Simulation summary

Calculations on trigonal HgIMnP in P3m1 with PBE yield a Fermi velocity averaged over the Fermi surface of 2.312 10⁵ m/s and a max. atomic spin moment m<sub>s</sub> of 3.132 μ_B.

Calculations on PtCoO2 in R-3m with PBE yield a Fermi velocity averaged over the Fermi surface of 6.880 10⁵ m/s.

With PBE, we obtain for orthorhombic Ag<sub>2</sub>CdTl in Pmm2 (-1% uniaxial strain along [100]) (remark: doubtful) a Fermi velocity averaged over the Fermi surface of 9.869 10⁵ m/s and an E<sub>strained</sub> − E<sub>unstrained</sub> of 0.342 meV per atom.

With LDA, we obtain for Mg3Sn in Pm-3m (remark: doubtful) a Fermi velocity averaged over the Fermi surface of 9.607 10⁵ m/s.

Calculations on rhombohedral AgIn in R-3m (+2% biaxial strain in the (0001) plane) with LDA (remark: doubtful) yield a Fermi velocity averaged over the Fermi surface of 11.65 10⁵ m/s.

Calculations on tetragonal Fe<sub>3</sub>Pt in P4/mmm with rSCAN (remark: doubtful) yield a Fermi velocity averaged over the Fermi surface of 3.156 10⁵ m/s.

With PBE, we obtain for trigonal AgAlCu in P3m1 (+6.75% shear strain between [1-100] and [11-20]) a Fermi velocity averaged over the Fermi surface of 9.160 10⁵ m/s.

With WC, we obtain for cubic ZrS<sub>2</sub> (zirconium disulphide) in Fm-3m a Fermi velocity averaged over the Fermi surface of 3.407 10⁵ m/s.

With r2SCAN, we obtain for cubic AuIr in Pm-3m (remark: doubtful) a Fermi velocity averaged over the Fermi surface of 4.803 10⁵ m/s.

With PBEsol+SOC, we obtain for Ag in Im-3m a Fermi velocity averaged over the Fermi surface of 13.44 10⁵ m/s.

Measurements on unstrained MnTe (NiAs type, P63/mmc) find an ordered moment of 5 μB (for Mn). With PBEsol, we obtain for hexagonal MnTe (manganese monotelluride) in P6<sub>3</sub>/mmc (+3.38% shear strain between [0001] and [11-20]) a Fermi velocity averaged over the Fermi surface of 3.392 10⁵ m/s, a max. atomic spin moment m<sub>s</sub> of 3.743 μ_B, an E<sub>strained</sub> − E<sub>unstrained</sub> of 2.551 meV per atom and a shear stress component of 1.114 GPa.

With RPBE, we obtain for Heusler Co<sub>2</sub>FeGe in Fm-3m a Fermi velocity averaged over the Fermi surface of 3.454 10⁵ m/s and a max. atomic spin moment m<sub>s</sub> of 2.902 μ_B.

With PBEsol, we obtain for B2 CuZr a Fermi velocity averaged over the Fermi surface of 2.989 10⁵ m/s.

Calculations on cubic InIr<sub>3</sub> in Pm-3m with rev-vdW-DF2 (remark: doubtful) yield a Fermi velocity averaged over the Fermi surface of 3.152 10⁵ m/s.

Calculations on L12 Ag<sub>3</sub>Au with AM05 (remark: doubtful) yield a Fermi velocity averaged over the Fermi surface of 10.75 10⁵ m/s.

With PBEsol, we obtain for L12 LaPd3 in Pm-3m a Fermi velocity averaged over the Fermi surface of 7.403 10⁵ m/s.